DFT results

We ran HSE06 on the (100) surface of Sr2Sb2Te (I4/mmm) (4.3 Å film) (remark: doubtful: it includes the strain energy of another functional's geometry) and found that its surface energy γ is 0.29 J m-2.

When Ti substituting for Ta (8-fold site) in TaMo (I4/mmm) (1 in 16) is calculated with r²SCAN, the density of states within about 0.4 eV of the Fermi energy is 0.686 states/eV per atom.

We ran r²SCAN on Nb3MoAs6 (Cm) and found that its heat of formation is -0.48 eV/atom.

When a neutral potassium vacancy (8-fold site) in K$_4$PbF$_6$ (R$\bar{3}$c, no. 167) (simulation box of 44 atoms) is calculated with CAM-B3LYP, the computed widest DOS gap near the Fermi level E$_F$ is 5.732 eV and the net magnetic moment of the simulation cell (spin only) is 1 μ_B.

Experiment gives Bi2O2Se (I4/mmm) an ionisation energy of 5.1 eV (n-type, valence band level). We ran r²SCAN on the (100) surface of Bi2O2Se (C2/c) (16.5 Å film) and found that its ionisation energy is 4.61 eV.

We ran vdW-DF-cx on a gallium-for-copper substitution in SrCu$_3$O$_4$ (Pm$\bar{3}$n, no. 223) (1 out of 12) (remark: doubtful: it includes the strain energy of another functional's geometry) and found that its ΔE$_{sub}$ is -1.86 eV.

When the (11$\bar{2}$0) surface plane of Ti$_4$TaRu$_3$Cu$_2$ (R3m, no. 160) (thickness t = 6.5 Å) is calculated with HSE06, the density of states within about 0.2 eV of the Fermi energy is 0.509 states/eV per atom.

We ran r²SCAN on the neutral tellurium vacancy (Vac_Te) (site 7 of 10) in HfVPd3Te10 (P1, #1) (30-atom simulation cell, with respect to the elemental phases) (remark: doubtful: it includes the strain energy of another functional's geometry) and found that its ΔE$_f$ is 1.07 eV.